First-principles data

HgZn2Pb (space group F-43m); PET-OMat-S (machine-learned potential); energy of formation 0.21 eV/atom
Ge5N8Si (space group I-4, #82); PBEsol; mean electronic relative permittivity 5.651; long-wavelength refractive index (mean over directions) 2.377; birefringence (extraordinary less ordinary index) -0.004
CdCl2-type Cl2Co (space group R-3m, #166), +1.6% uniaxial strain parallel to [11-20]; LDA; largest spin moment on one atom 2.477 μB; vs experimental value: unstrained Cl2Co (R-3m): ordered moment = 3.15 μB (for Co, 4.2 K)
Mg4O8SiSn (space group P3m1, #156); revPBE; energy of formation -2.35 eV/atom